Simulation summary

Compound, Symmetry, Case, Theory, Theoretical energy separation between the highest filled and lowest empty states [eV]
ordered Si0.5Ge0.25Sn0.25, #115, "Pb substitutional on Sn, doped with 25% lead and biaxially strained by +2.4% in the (001) plane", GGA-PBEsol, 0.000
lithium cobalt titanium oxide Li2CoTiO4, #12, -, r²SCAN, 0.687
MoSSe, #187, "neutral S monovacancy, 24-atom supercell", PBE+D3(BJ), 0.045
ordered In0.5Ga0.5As, #38, "Zn substitutional on Ga (site 1 of 2), 1/8 substitution", PBE+D3, 0.000